First-principles data

With HISS, we obtain for rhombohedral InGa₃TiSb₅ in R3m (keeping the InGa₃AlSb₅ lattice) a largest on-site spin moment of 1.193 μ_B.

Calculations on orthorhombic NiCd₃O₄ in Pmmm with HSE06 yield a largest on-site spin moment of 1.749 μ_B.

With r2SCAN+SOC, we obtain for tetragonal FeGa₂Se₄ in P4̄2m (remark: not the ground state) a largest on-site spin moment of 3.404 μ_B and a maximum magnitude of the site-projected orbital moment of 0.072 μ_B.

Calculations on LiNiBr4 in I-4 with DD-RSH-CAM yield a largest on-site spin moment of 2.131 μ_B.

With PBEsol+SOC, we obtain for orthorhombic CuGeO₃ ([010] axis strained uniaxially by -1.5%) (remark: not the ground state) a largest on-site spin moment of 0.610 μ_B and a maximum magnitude of the site-projected orbital moment of 0.057 μ_B.

With r2SCAN+rVV10, we obtain for Zn5NiO6 in C2/m a largest on-site spin moment of 1.658 μ_B.

With r2SCANh, we obtain for MnS in Cmc21 (on the lattice of MnSe) a largest on-site spin moment of 4.558 μ_B. Experiment gives unstrained MnS (α, Fm-3m) an ordered moment of 5 μB (for Mn, low temperature, neutron diffraction).

With LDA+U+SOC, we obtain for tetragonal CsLiMnTe₂ in I4̄m2 (+1.6% biaxial strain parallel to (001)) (remark: not the ground state) a largest on-site spin moment of 4.529 μ_B and a maximum magnitude of the site-projected orbital moment of 0.018 μ_B.